According to HSE06+SOC, p-type carriers in Ba₄Ta₂WO₁₂ [R3m] has a highest power factor normalised by the relaxation time at 300 K of 18 ×10¹⁰ W/(m K² s), a highest power factor normalised by the relaxation time at 600 K of 25 ×10¹⁰ W/(m K² s) and a highest power factor normalised by the relaxation time at 900 K of 26 ×10¹⁰ W/(m K² s).